Computed values

Neutral Ta_V (site 1 of 2) in TiTaV2O6 (space group R3) (40 atoms per supercell) was studied in PBEsol, where its density of states within about 0.4 eV of the Fermi level equals 0.444 states/eV per atom, its spin polarisation near the Fermi level equals 16.01 %, its net spin moment of the cell equals 13.18 μB and its largest spin moment on one atom equals 1.409 μB.
Within PBEsol, Au substituting for Cu (site 2 of 2) in Cu3Al (space group Pmmn) (1 in 24) is found to have a density of states within about 0.4 eV of the Fermi level of 0.306 states/eV per atom.